tetragonal TiAgGe [No. 139]
functional: DFT (PBE)
remark: doubtful: it includes the strain energy of another functional's geometry
formation energy: -0.24 eV/atom

tetragonal MnFeNi6 [No. 123]
functional: r2SCAN meta-GGA
magnetic moment: 1.33 μB/atom

orthorhombic ordered Si0.5Sn0.5 [No. 44], +2.4% biaxial strain in the (001) plane
functional: PW91
energy relative to the unstrained cell: 9.312 meV/atom
mean in-plane stress, positive in tension: 2.092 GPa

monoclinic ordered Bi2S1.5Te1.5 [No. 8]
functional: PBE+D3(BJ)
shortest distance from Bi to its first shell of neighbours: 2.762 Å
longest distance from Bi to its first shell of neighbours: 3.239 Å

Ga3AlN4 [P3m1]
functional: r2SCAN meta-GGA
volume: 11.4 Å³/atom

tetragonal AuTlSe2 [No. 119], -0.5% biaxial strain in the (001) plane
functional: r2SCAN meta-GGA
lattice constant a: 3.758 Å
lattice constant c: 14.62 Å
density: 9.001 g/cm³
mean distance to the nearest neighbour: 2.717 Å
shortest distance from Se to its first shell of neighbours: 2.519 Å
longest distance from Se to its first shell of neighbours: 2.519 Å

GeSi6C [Pm]
functional: DFT (PBEsol)
density of states within about 0.2 eV of the Fermi level: 0.104 states/eV per atom

trigonal ordered WSe1.75Te0.25 [No. 156], +1.5% biaxial strain in the (0001) plane
functional: rev-vdW-DF2
computed smallest direct gap: 0.991 eV